{"formula": "Pd7ZrAs2", "sg": "I4/mmm, #139", "xc": "r²SCAN", "nearest-neighbour bond length d(Pd–As) [Å]": 2.53, "Pd–Pd nearest-neighbor distance [Å]": 2.83, "nearest-neighbour bond length d(Zr–Pd) [Å]": 2.83}
{"formula": "MgLa2Ge6", "sg": "C2/m, #12", "xc": "r²SCAN", "worst-axis ρ_0λ [×10⁻¹⁶ Ω m²]": 80.4}
{"formula": "Zn2Ni9Co", "sg": "P4/mmm, #123", "xc": "r²SCAN", "density of electronic states at ε_F [per eV per atom]": 0.62}
{"formula": "TiNpTlCl6", "sg": "P-31c, #163", "case": "237Np Mössbauer spectrum", "xc": "r²SCAN", "Np isomer shift δ (vs. NpAl2) [mm/s]": 30}
{"formula": "TcRbF6", "sg": "R-3m, #166", "xc": "r²SCAN", "effective mass of conduction electrons within the a–b plane [mₑ]": 47}
{"formula": "TiFrBr3", "sg": "C2/m, #12", "xc": "r²SCAN+U+rVV10", "Ti-projected spin moment magnitude from a calculation with spin-orbit coupling [μ_B]": 1.62}
{"formula": "Er2HoLi3Te6", "sg": "C2/m, #12", "xc": "r²SCAN+rVV10", "electron band mass [mₑ]": 0.39}
{"formula": "Ca3Zn2Sb4", "sg": "C2/m", "xc": "r²SCAN+rVV10", "interband imaginary permittivity ε″ at 3 eV": 21, "interband imaginary permittivity ε″ at 5 eV": 7.3}